{"compound": "the reaction Rh(acac)(cod)* → Rh(cyclo[CH2CH2CHCHCH2CHCHCH])(acac)* + H* on Rh(111) precovered with 10.2 Si per nm²", "system": "1.57 nm² cell, acac: acetylacetonate, cod: 1,5-cyclooctadiene", "method": "r²SCAN+rVV10//rev-vdW-DF2", "remark": "the same calculation in rev-vdW-DF2 missed its lab check on clean surfaces' barriers; the barrier may be far too high, as the path may not begin at the reactant's lowest pose; the surface itself rearranges; only an estimate, as no saddle converged; the slab's lower magnetic state isn't used; it binds differently on the clean surface", "transition-state destabilisation relative to the clean surface, both energies referenced to the gas (positive = less stable) [eV]": -0.27}
{"compound": "wurtzite AlN", "space_group": "P63mc", "system": "Zn on Al's site, charge -1, no free-carrier scattering, 1e20 defects/cm³", "method": "HSE06 (partly with r²SCAN force constants) + T-matrix and Boltzmann transport", "remark": "the same calculation in r2SCAN missed its lab check on dopants that give free carriers; the defect's scattering is probably a little low", "⟨τph-def⁻¹⟩ at 2 THz [ns⁻¹]": 0.45, "⟨τph-def⁻¹⟩ at 3 THz [ns⁻¹]": 4.3, "⟨τph-def⁻¹⟩ at 4 THz [ns⁻¹]": 48, "⟨τph-def⁻¹⟩ at 6 THz [ns⁻¹]": 120, "⟨τph-def⁻¹⟩ at 8 THz [ns⁻¹]": 75, "⟨τph-def⁻¹⟩ at 12 THz [ns⁻¹]": 94}
{"compound": "quartz (SiO2)", "space_group": "P3_221", "system": "complex of a C atom occupying a Si lattice site and interstitial O (C_Si–O_i), charge +1, spin 1/2, about C1 symmetry, nucleus: Si with 4 O at 1.59 to 1.71 Å, 2.44 Å from the atom with the most spin", "method": "HSE06", "remark": "the isotropic part lacks core polarization", "A_iso(²⁹Si) [MHz]": 8.70, "²⁹Si anisotropic hyperfine parameter b (with A∥ = a + 2b) [MHz]": -0.63}
{"compound": "low-density amorphous InGaZnO4 (5.53 g/cm³)", "system": "O atom (bonded to 1 In, 1 Ga and 2 Zn; 3.33 Å from the defect) at an O vacancy holding one H (charge +1; as H on metal; the missing O was bonded to 2 In and 1 Zn; nearest metals In at 1.9 Å, In at 2.0 Å, In at 3.2 Å, Zn at 3.4 Å and In at 3.4 Å)", "method": "r2SCAN", "remark": "not checked against measurements; a learned potential made the glass; includes a lasting rearrangement of the glass; without the cell's charged background, about 0.2 eV higher per unit of positive charge; with the core hole its sign may differ", "O 1s XPS binding energy shift (initial-state approximation) referenced to the mean of all O sites in the defect-free film [eV]": 0.28, "defect-induced initial-state shift in the O 1s binding energy of the same atom [eV]": 0.08}
{"compound": "Y,Ta-codoped polar orthorhombic ZrO2 (Pca2₁) with 6.25% Y and 6.25% Ta on the cation sites", "system": "(001) film, equibiaxial strain -2%, one SQS realization (Zr28Y2Ta2O64), lowest unconstrained path found for polarization switching in 32 f.u.", "method": "PBEsol", "remark": "not checked against measurements", "polarization reversal barrier [meV per formula unit]": 29.8}
{"compound": "product complex of the gas-phase reaction Hf(CH3O)(MeCp)2(CH3) + Si(NH2)4 → Hf(NHSi(NH2)3)(MeCp)2(CH3) + CH3OH", "system": "singlet; second reactant: a molecular model of an amino group; surface modeled: silicon nitride", "method": "r²SCAN-D4//ωB97X-D3(BJ)", "remark": "not checked against measurements", "enthalpy change from the free reactants at 298 K [kJ/mol]": 26.4}
{"compound": "reaction Al(iPr-amd)(CH3)* → Al(iPr-amd)* + CH3* on Al-terminated θ-CuAl2(001)", "system": "iPr-amd: N,N'-diisopropylacetamidinate", "method": "RPBE//rev-vdW-DF2", "remark": "this method puts whole depositions too far uphill", "reaction energy for separately adsorbed reactants and products [eV]": -0.02}
{"compound": "HF on p(2×2)-O/Ir(111), 0.25 ML O in fcc hollows", "system": "coverage 0.98 × 10¹⁴ cm⁻², molecular state", "method": "rev-vdW-DF2", "remark": "not checked against measurements; at best metastable, as a reacted form is lower in r2SCAN+rVV10", "ΔE_ads (negative means binding) [eV]": -0.26}
{"compound": "4H-SiC", "system": "complex of a B atom occupying a C lattice site and a H interstitial defect (B_C–H_i), 4H polytype, charge -1, spin 1/2, on the quasi-cubic site of C, about Cs symmetry, nucleus: B with 1 H at 1.31 Å and 4 Si at 1.93 to 1.99 Å, part of the defect, 1.31 Å from the atom with the most spin", "method": "HSE06", "remark": "this charge is never the stable one; rough, as it's sensitive to the k-mesh; in a test radical the isotropic part was over 25% off the all-electron value", "¹¹B Fermi contact term A_iso [MHz]": 21.7, "b(¹¹B) (A∥ = a + 2b) [MHz]": 2.96}
{"compound": "HfO2 (hafnium oxide)", "space_group": "P4_2/nmc", "system": "C interstitial defect (C_i)", "method": "r²SCAN with HSE06 band edges", "remark": "a lower state may be missing; the host's gap may be too narrow", "(4+/2+) transition level above the valence band [eV]": 3.41, "(4+/2+) transition level below the conduction band [eV]": 2.95, "(2+/0) transition level above the valence band [eV]": 3.96, "(2+/0) transition level below the conduction band [eV]": 2.41}
{"compound": "gas-phase reaction Rh(CO)3 → Rh(CO)2 + CO", "method": "r²SCAN-D4//PBE0-D3(BJ)", "remark": "not checked against measurements", "reaction enthalpy for bond cleavage at 298 K [kJ/mol]": 154.8}
{"compound": "IrAl", "space_group": "Pm-3m", "system": "free-standing 1.06 nm thick (110) film, 5 atomic layers, 300 K, current along [001]", "method": "PBEsol + non-self-consistent spin-orbit coupling on rescaled r²SCAN geometries", "remark": "not checked against measurements", "Sharvin conductance per unit width with EF shifted by -0.2 eV [G₀/nm]": 11.4, "Sharvin conductance per unit width with EF shifted by -0.1 eV [G₀/nm]": 11.1, "Sharvin conductance per unit width with EF shifted by +0.1 eV [G₀/nm]": 9.48, "Sharvin conductance per unit width with EF shifted by +0.2 eV [G₀/nm]": 9.06}
{"compound": "amorphous In-Ga-Zn oxide (In:Ga:Zn = 4:1:1)", "system": "O atom (neighbours Ga at 1.83 Å (which has 4 O), In at 2.10 Å (3 O), In at 2.32 Å (5 O); 3.21 Å from the defect) at an O vacancy (charge +1; the missing O was bonded to 2 In and 1 Ga; nearest metals In at 1.5 Å, Ga at 2.6 Å, In at 2.7 Å, Zn at 3.2 Å and In at 4.7 Å)", "method": "LAK on r²SCAN geometries", "remark": "a learned potential made the glass; this form is never the stable one in HSE06", "s-orbital spin population in the atom's PAW sphere [electrons]": 0.005, "p component of the local spin magnetization in the PAW sphere [electrons]": 0.059}
{"compound": "hcp Ru (11-23)[1-100] symmetric tilt grain boundary containing W", "system": "one segregated atom for every 0.83 nm² of boundary", "method": "r2SCAN", "remark": "only its sign was checked against measurements; the host has moments that may be an artifact", "effect of solute on work of separation, per solute atom, Rice-Wang (positive = cohesion-enhancing, negative = embrittling), ground-state solute site on either fracture surface [eV]": 0.00, "change in ideal work of separation per area, solute in its most stable free-surface site on either side [J m-2]": 0.00}
{"compound": "HfZrO4", "space_group": "Pc", "system": "Co on Hf's site, net spin 4 μB at charge -1 and 3 μB at charge -2", "method": "HSE06", "remark": "the host also self-traps holes; such values missed their lab check", "photoluminescence linewidth at 0 K for recombination of a valence-band hole with the defect in charge state -2 [eV]": 0.48}
{"compound": "ordered Ge0.25Si0.75", "space_group": "P-4m2", "system": "Al interstitial defect (Al_i), atomically ordered alloy, growth limit most favourable to defect formation, aluminum chemical potential of 0 eV measured from the element", "method": "r²SCAN with HSE06 band edges", "remark": "a lower state may be missing; the defect may not keep this charge in a larger cell; an unsure finite-size correction; not checked against measurements", "E_form at the VBM (q = +3) [eV]": 3.16}